Calculated properties

| compound | symmetry | case | theory | remark | calculated energy gap [eV] |
|---|---|---|---|---|---|
| Cs2PdSb2 | Cmcm | (010) surface, 15.1 Å film | HISS | doubtful: the k-points may have missed a band edge, or a crossing of bands | 1.41 |